First-principles data

Within BEEF-vdW, ordered Zn0.5Cd0.5Se (P4/mmm) is found to have a volume of 22.4 Å³ per atom.
AuCuIn2Te4 (I-42m) was studied in PET-OMAD-S+D3(BJ) (machine-learned potential) (remark: without LO-TO splitting), where its highest zone-center phonon equals 191 cm⁻¹.
RhAs2 (P2_1/c) was studied in evGW0@r²SCAN, where its calculated smallest direct gap equals 1.006 eV. Experimentally, it has an optical gap of 1.15 eV (powder, 298 K, diffuse reflectance).
Within PET-OMat-S (machine-learned potential), SrLa (P-6m2) is found to have a lowest optical phonon at the zone centre (negative if imaginary) of 50.36 cm⁻¹.